Simulation summary

bare (110)-oriented tantalum surface, ordered monolayer of the amine C12H27N (R-NH2 → RNH2*, R = dodecyl), molecules packed at 4.35 per nm², 1 to a cell; rev-vdW-DF2 (remark: this kind of calculation missed its lab check; such changes were mostly too negative); change in work function on coating -2.82 eV
rutile SnO2, clean (110) surface, ordered monolayer of the phosphonic acid C11H26NO3P (R-PO(OH)2 → RPO3H* + H*, R = 11-aminoundecyl, H* on a surface anion), molecules packed at 4.66 per nm², 2 to a cell; BEEF-vdW on rev-vdW-DF2 geometries (remark: this kind of calculation missed its lab check; sensitive to the slab's thickness; such changes were mostly too negative; not every molecule is bonded to the surface; a proton has passed between the heads, so the equation gives their average form); change in work function on coating (the step in the vacuum level, with no band bending) -1.62 eV
unfunctionalized GaN(10-10), ordered monolayer of the carboxylic acid C7HF5O2 (R-COOH → RCOO* + H*, R = pentafluorophenyl, H* on a surface anion), molecules packed at 2.43 per nm², 2 to a cell; rev-vdW-DF2 (remark: this kind of calculation missed its lab check; such changes were mostly too negative); change in work function on coating (the step in the vacuum level, with no band bending) -0.48 eV
unfunctionalized TiC(100), ordered monolayer of the phosphonic acid C8H19O3P (R-PO(OH)2 → RPO3H* + ½ H2, R = octyl), molecules packed at 3.06 per nm², 2 to a cell; BEEF-vdW on rev-vdW-DF2 geometries (remark: this kind of calculation missed its lab check; such changes were mostly too negative); change in work function on coating -0.11 eV
bare (111)-oriented iridium surface, ordered monolayer of the phosphonic acid C18H39O3P (R-PO(OH)2 → RPO3* + H2, R = octadecyl), molecules packed at 3.93 per nm², 1 to a cell; BEEF-vdW on rev-vdW-DF2 geometries (remark: this kind of calculation missed its lab check; such changes were mostly too negative); change in work function on coating -1.50 eV
rutile TiO2, clean (110) surface, ordered monolayer of the amine C18H39N (R-NH2 → RNH2*, R = octadecyl), molecules packed at 2.61 per nm², 1 to a cell; optB88-vdW on rev-vdW-DF2 geometries (remark: this kind of calculation missed its lab check; sensitive to the slab's thickness; such changes were mostly too negative); change in work function on coating (the step in the vacuum level, with no band bending) -1.85 eV
rutile GeO2, clean (110) surface, ordered monolayer of the amine C6H7N (R-NH2 → RNH2*, R = phenyl), molecules packed at 2.8 per nm², 1 to a cell; optB88-vdW on rev-vdW-DF2 geometries (remark: this kind of calculation missed its lab check; sensitive to the slab's thickness; such changes were mostly too negative); change in work function on coating (the step in the vacuum level, with no band bending) -2.33 eV
adsorbate-free W2N(001) (tetragonal, β-Mo2N prototype), ordered monolayer of the thiol C12H26S (R-SH → RS* + ½ H2, R = dodecyl), molecules packed at 5.46 per nm², 1 to a cell; rev-vdW-DF2 (remark: this kind of calculation missed its lab check; such changes were mostly too negative); change in work function on coating -0.89 eV
bare Ga2O3(010) in its β phase, ordered monolayer of the amine C8H19N (R-NH2 → RNH2*, R = octyl), molecules packed at 4.37 per nm², 3 to a cell; r²SCAN+rVV10 on rev-vdW-DF2 geometries (remark: this kind of calculation missed its lab check; such changes were mostly too negative; includes a rearrangement of the surface); change in work function on coating (the step in the vacuum level, with no band bending) -2.52 eV
bare (111)-oriented gold surface, ordered monolayer of the phosphonic acid C7H9O3P (R-PO(OH)2 → RPO3H* + ½ H2, R = benzyl), molecules packed at 3.43 per nm², 1 to a cell; optB88-vdW on rev-vdW-DF2 geometries (remark: this kind of calculation missed its lab check; such changes were mostly too negative; noisy by about 0.05 eV; without the herringbone reconstruction); change in work function on coating -0.77 eV
bare (110)-oriented tungsten surface, ordered monolayer of the thiol C6HF5S (R-SH → RS* + ½ H2, R = pentafluorophenyl), molecules packed at 3.54 per nm², 2 to a cell; optB88-vdW on rev-vdW-DF2 geometries (remark: this kind of calculation missed its lab check; such changes were mostly too negative; noisy by about 0.05 eV; a packing with broken molecules is lower, so the layer may not last); change in work function on coating 0.05 eV
unfunctionalized RuO2(110), ordered monolayer of the amine C8H19N (R-NH2 → RNH2*, R = octyl), molecules packed at 2.55 per nm², 1 to a cell; r²SCAN+rVV10 on rev-vdW-DF2 geometries (remark: this kind of calculation missed its lab check; r2SCAN+rVV10's magnetism here may be an artefact; such changes were mostly too negative; without spin, though the layer may be magnetic); change in work function on coating -1.75 eV